Simulation summary

* cobalt dioxide [No. 12]: r2SCAN+U volumetric mass density 4.81 g/cm³, energy relative to the most stable decomposition products 159 meV per atom
* Na6RhH8 [No. 225]: DFT (r2SCAN) volumetric mass density 2.10 g/cm³, energy relative to the most stable decomposition products 37 meV per atom, E_coh per atom 2.36 eV atom⁻¹, density of states at the Fermi energy 0.11 per eV per atom
* Hf2TiNbN4 [No. 166]: DFT (r2SCAN) volumetric mass density 10.54 g/cm³, energy relative to the most stable decomposition products 74 meV per atom, E_coh per atom 7.08 eV atom⁻¹, density of states at the Fermi energy 0.37 per eV per atom
* La2NiRh3 [No. 166], spin polarisation off: DFT (r2SCAN) volumetric mass density 9.91 g/cm³, E_coh per atom 5.44 eV atom⁻¹, density of states at the Fermi energy 0.518 per eV per atom